Crystal  System  Method  Shortest C-Ti bond length between adsorbate and surface [Å]  Shortest F-Ti bond length between adsorbate and surface [Å]  Maximum change in C–F bond length upon adsorption [Å]
clean TiN(100) with adsorbed CF3  coverage 0.86 per nm², intact  r2SCAN+rVV10  2.27  2.24  0.196